First-principles data

* Ta3Ge5Si in C2, (001) surface, 13.4 Å film: r²SCAN (remark: doubtful: it includes the strain energy of another functional's geometry) surface energy 1.82 J/m²